Simulation summary

Task: estimate the TPSS result for Ta2AsPO10 (C2) (remark: doubtful: it includes the strain energy of another functional's geometry).
Answer: alloy formation enthalpy from the C2/c parent compounds TaPO5 and TaAsO5 4.897 meV/atom